Calculated properties

Formula, Space group, Case, Functional, Result
GeSi₂, I4̄m2, uniaxial [001] strain of +1%, DFT (PBE), mean atomic volume 21.5 Å^3/atom
WMo₂N₃, P6̄m2, uniaxial [0001] strain of -3%, DFT (PBEsol), average strain perpendicular to the loading direction 0.914 %